Within r²SCAN, orthorhombic Sc$_3$CoC$_4$(112) surface [Immm] is found to have a work function of 3.3 eV.
Within r²SCAN, the (111) surface of Nb3Al [P42/n] is found to have a work function of 4.0 eV.
hexagonal ScOs$_2$BC$_2$(10$\bar{1}$2) surface [P6$_3$/mmc] was studied in r²SCAN, where its work function equals 4.5 eV.
Heusler ScPt$_2$Sn(211) surface was studied in r²SCAN, where its work function equals 4.0 eV.
Within r²SCAN, the (100) surface of Ca2MnRuO6 [P21/c] is found to have a work function of 4.7 eV.
trigonal Co$_2$NiZnGa$_2$(0001) surface [P$\bar{3}$m1] was studied in r²SCAN, where its work function equals 4.7 eV.
The (111) surface of Ta6AlBi [F4132] was studied in r²SCAN, where its work function equals 3.8 eV.
tetragonal Mn$_2$Pd$_2$Al(105) surface [I4/mmm] was studied in r²SCAN, where its work function equals 4.4 eV.